Simulation summary

Task: estimate the DFT (r2SCAN) result for HfTa₂Si₂ (P4/mbm, no. 127).
Answer: N_5d(EF) of Hf in states/(eV·Hf atom) 0.32, N_5d(EF) of Ta in states/(eV·Ta atom) 0.29 and N_3p(EF) of Si in states/(eV·Si atom) 0.045

Task: estimate the DFT (r2SCAN) result for MgAuZn2 (Pmmn).
Answer: N_5d(EF) of Au in states/(eV·Au atom) 0.041 and N_3d(EF) of Zn in states/(eV·Zn atom) 0.004

Q: What does r2SCAN+rVV10 give for La₁₂Co₅Pt (C2/m, no. 12)?
A: The N_5d(EF) of La in states/(eV·La atom) is 0.96, the N_4f(EF) of La in states/(eV·La atom) is 0.085, the N_3d(EF) of Co in states/(eV·Co atom) is 0.26 and the N_5d(EF) of Pt in states/(eV·Pt atom) is 0.054.

Q: What does DFT (r2SCAN) give for Y4ZnN2S (P-6m2)?
A: The N_4d(EF) of Y in states/(eV·Y atom) is 0.43, the N_3d(EF) of Zn in states/(eV·Zn atom) is 0.014, the N_2p(EF) of N in states/(eV·N atom) is 0.044 and the N_3p(EF) of S in states/(eV·S atom) is 0.028.

Task: estimate the DFT (r2SCAN) result for NdGeSi (Imma).
Answer: N_5d(EF) of Nd in states/(eV·Nd atom) 0.41, N_4s(EF) of Ge in states/(eV·Ge atom) 0.091, N_4p(EF) of Ge in states/(eV·Ge atom) 0.22 and N_3p(EF) of Si in states/(eV·Si atom) 0.20

Task: estimate the DFT (r2SCAN) result for Ag6Zn6Ga (P6/mmm).
Answer: N_4d(EF) of Ag in states/(eV·Ag atom) 0.036, N_3d(EF) of Zn in states/(eV·Zn atom) 0.005, N_4s(EF) of Ga in states/(eV·Ga atom) 0.088 and N_4p(EF) of Ga in states/(eV·Ga atom) 0.50

Q: What does DFT (r2SCAN) give for Nb₂AuC (R3m, no. 160)?
A: The N_4d(EF) of Nb in states/(eV·Nb atom) is 1.02, the N_5d(EF) of Au in states/(eV·Au atom) is 0.21 and the N_2p(EF) of C in states/(eV·C atom) is 0.13.

Q: What does DFT (r2SCAN) give for EuMn₄Al₈ (I4/mmm, no. 139)?
A: The N_5d(EF) of Eu in states/(eV·Eu atom) is 0.36, the N_4f(EF) of Eu in states/(eV·Eu atom) is 0.97, the N_3d(EF) of Mn in states/(eV·Mn atom) is 0.75 and the N_3p(EF) of Al in states/(eV·Al atom) is 0.19.

Q: What does DFT (r2SCAN) give for CaCuSn (Pnma, no. 62)?
A: The N_3d(EF) of Ca in states/(eV·Ca atom) is 0.38, the N_3d(EF) of Cu in states/(eV·Cu atom) is 0.14, the N_5s(EF) of Sn in states/(eV·Sn atom) is 0.022 and the N_5p(EF) of Sn in states/(eV·Sn atom) is 0.68.

Task: estimate the DFT (r2SCAN) result for Zr₃Si (P4₂/n, no. 86).
Answer: N_4d(EF) of Zr in states/(eV·Zr atom) 1.13 and N_3p(EF) of Si in states/(eV·Si atom) 0.19

Q: What does DFT (r2SCAN) give for Mg4PtZn3 (P4/mmm)?
A: The N_5d(EF) of Pt in states/(eV·Pt atom) is 0.22 and the N_3d(EF) of Zn in states/(eV·Zn atom) is 0.004.

Task: estimate the DFT (r2SCAN) result for Y₂Cu₃Au (Imm2, no. 44).
Answer: N_4d(EF) of Y in states/(eV·Y atom) 0.82, N_3d(EF) of Cu in states/(eV·Cu atom) 0.075 and N_5d(EF) of Au in states/(eV·Au atom) 0.058

Q: What does r2SCAN+rVV10 give for Ca2RhSb2 (C2/m)?
A: The N_3d(EF) of Ca in states/(eV·Ca atom) is 0.29, the N_4d(EF) of Rh in states/(eV·Rh atom) is 0.68, the N_5s(EF) of Sb in states/(eV·Sb atom) is 0.025 and the N_5p(EF) of Sb in states/(eV·Sb atom) is 0.36.

Q: What does DFT (r2SCAN) give for Zr₄SiC₂S (P-6m2, no. 187)?
A: The N_4d(EF) of Zr in states/(eV·Zr atom) is 0.57, the N_3p(EF) of Si in states/(eV·Si atom) is 0.53, the N_2p(EF) of C in states/(eV·C atom) is 0.11 and the N_3p(EF) of S in states/(eV·S atom) is 0.068.

Q: What does DFT (r2SCAN) give for Sr₂NiAgAs₂ (P-6m2, no. 187)?
A: The N_4d(EF) of Sr in states/(eV·Sr atom) is 0.17, the N_3d(EF) of Ni in states/(eV·Ni atom) is 1.69, the N_4d(EF) of Ag in states/(eV·Ag atom) is 0.067, the N_4s(EF) of As in states/(eV·As atom) is 0.010 and the N_4p(EF) of As in states/(eV·As atom) is 0.40.

Task: estimate the DFT (r2SCAN) result for PtAg₃ (P4/mmm, no. 123).
Answer: N_5d(EF) of Pt in states/(eV·Pt atom) 0.44 and N_4d(EF) of Ag in states/(eV·Ag atom) 0.056